How well do first-principles methods describe Bi3TeSe2 (P-3m1)?

### Lattice constant c
| source | value | notes |
|---|---|---|
| experiment | 23.25 Å | bulk, JCPDS diffraction card |
| PBE+D3(BJ) | 22.87 Å | calculated |

### Lattice constant a
| source | value | notes |
|---|---|---|
| experiment | 4.264 Å | telluronevskite |
| PBE+D3(BJ) | 4.293 Å | calculated |